We ran r2SCAN+U on MnVO4 [Cmmm] and found that its shear modulus is 132 GPa and its Young's modulus is 335 GPa.
When Li5ON [P-6m2] is calculated with DFT-r2SCAN, the formation energy is -1.0 eV/atom.
When KLaS2 (potassium lanthanum sulfide) [R-3m] is calculated with DFT-r2SCAN, the shear modulus is 25 GPa and the Young's modulus is 62 GPa.
We ran DFT-PBE on Ta5Nb5B7C3 [Amm2] and found that its density is 10.70 g/cm³, its energy above competing phases is 32 meV/atom, its cohesive energy is 7.87 eV/atom and its states at Fermi level is 0.27 per eV per atom.
We ran DFT-r2SCAN on CaCdGe [P-62m] and found that its density is 5.43 g/cm³, its energy above competing phases is -68 meV/atom, its cohesive energy is 2.92 eV/atom and its states at Fermi level is 0.04 per eV per atom.
We ran r2SCAN+U on Hg7Mn3F20 [R-3m] and found that its density is 8.01 g/cm³, its energy above competing phases is 25 meV/atom and its states at Fermi level is 0.04 per eV per atom.
We ran DFT-r2SCAN on RbUO3Cl [P21/m] and found that its density is 5.30 g/cm³, its energy above competing phases is -37 meV/atom and its cohesive energy is 5.60 eV/atom.
We ran DFT-r2SCAN on V3Co5Ni4 [C2/m] and found that its density is 8.63 g/cm³, its energy above competing phases is 24 meV/atom, its cohesive energy is 4.81 eV/atom and its states at Fermi level is 0.58 per eV per atom.
When LiScTe2 [P-3m1] is calculated with DFT-HSE06, the computed least direct gap is 2.06 eV.
We ran r2SCAN+U on Rb2NaMnF6 [I4/mmm] (remark: the magnetic order is undecided) and found that its net magnetic moment is 0.4 μB/atom.
We ran DFT-r2SCAN on CuMnVO5 [C2/c] and found that its formation energy is -1.9 eV/atom.
We ran PET-MAD, harmonic (on a structure that the potential relaxed and DFT didn't) on (BrCl)(ICl) [Aem2] and found that its lowest optical phonon at Γ (negative if imaginary) by a learned potential is -39 cm⁻¹, its highest phonon at Γ without the LO shift by a learned potential is 360 cm⁻¹, its lowest phonon among the waves that double the cell (negative if imaginary) by a learned potential is -38 cm⁻¹, its most imaginary phonon (negative, or 0 if there is none) by a learned potential is -39 cm⁻¹ and its top of the phonon spectrum by a learned potential is 360 cm⁻¹.
When ScOF (scandium oxyfluoride) [I41md] is calculated with DFT-HSE06, the computed least direct gap is 6.59 eV, the density is 3.18 g/cm³ and the energy above competing phases is 127 meV/atom.
We ran DFT-r2SCAN on CsKPtAs2 [Cmcm] and found that its volume is 31 Å³/atom.
When RbLi2InBr4 [Amm2] is calculated with r2SCAN+rVV10, the formation energy is -1.5 eV/atom.
We ran DD-r2SCANH on Li5AlS4 [P21/m] and found that its excess of the least direct gap over the band gap by DD-r2SCANH is 0.19 eV.